{"compound": "strontium tin lead oxide Sr₂SnPbO₆", "space_group": "Cm", "method": "vdW-DF", "ΔH_mix relative to SrSnO₃ (C2/m) and SrPbO₃ (C2/m) [meV/atom]": 2.616}